Calculated properties

At the ωB97X-D3(BJ) level, gas-phase protolytic ligand exchange between HfI4 and (CH3)2NNH2 forming Hf(CH3N(CH3)NH)I3 and HI shows a length of the newly formed Hf–N bond in the first product of 1.99 Å, a MBO(Hf–N) for the new bond in the first product of 1.45, a Hf Hirshfeld charge (first product) of 0.46 e, an interatomic distance R(H-I) of the newly created bond in the second product of 1.61 Å and a H-I Mayer BO (bond formed, product 2) of 0.99.
According to ωB97X-D3(BJ), an intermediate of the gas-phase ligand exchange Hf(N(CH3)2)4 + Al(CH3)2Cl → Hf(N(CH3)2)3Cl + Al(N(CH3)2)(CH3)2 (S = 0, new bonds formed and old bonds not yet broken) has a Hf–N distance (bond broken in the reaction) of 2.25 Å, a Hf–N Mayer BO (bond cleaved in the reaction) of 0.56, an Al–Cl distance (bond broken in the reaction) of 2.26 Å, an Al–Cl Mayer BO (bond cleaved in the reaction) of 0.70, a Hf–Cl separation for the bond created by the reaction of 2.72 Å and a Mayer bond order of the Hf–Cl bond formed in the reaction of 0.43.